DFT results

When TaN (space group P-6m2) (WC-type structure, under a constant hydrostatic pressure of 8 GPa, in tension along [2-1-10], other stresses relaxed, stress and strain counted from the hydrostatic state) is calculated with r2SCAN, the shortest Ta-N distance (among the unstrained crystal's neighbours, at the highest stress) is 2.15 Å and the longest Ta-N distance (among the unstrained crystal's neighbours, at the highest stress) is 2.38 Å.